Computed values

compound; space group; theory; modulus of elasticity in shear [GPa]; elastic modulus [GPa]
Na7VO6; Pna2_1; DFT (r2SCAN); 23; 59
RbKBa5MgFe4W2O19; P6_3mc; DFT (r2SCAN); 41; 110
CoAlB3O7(OH); P-43m; DFT (r2SCAN); 170; 417
LiMn2F9; P321; DFT (r2SCAN); 19; 46
Ti2GeTc3O12; I4_1md; r2SCAN+U; 106; 277
TiCoRhIn; F-43m; DFT (r2SCAN); 72; 189
FeBe4Si; F-43m; DFT (r2SCAN); 176; 401
Magnéli phase V4O7; -; r2SCAN+U; 92; 243